Calculated properties

PBE predicts that a neutral W-site vacancy in TaWB2 [R-3m] (28-atom cell, chemical potentials of the pure elements) has a defect formation energy of 4.3 eV.
PBEsol predicts that ZrSiC2 [Cm] has an energy of formation of 0.0 eV per atom.
PBE gives the (311) surface of Li2O [Fm-3m] (12.6 Å film) a mean distance to the nearest neighbour of 1.891 Å, a distance between the film's outermost nuclei of 11.60 Å and a shortest distance between two atoms of 1.724 Å.
PBEsol predicts that substitutional In on the Ti site in BaPbTi2O6 [I4mm] (1-in-6 replacement) has a lattice constant a of 5.591 Å, a lattice constant c of 8.400 Å, a mean distance from the doped site to its 5 nearest neighbours of 2.101 Å and a change in volume per atom of 3.470 %.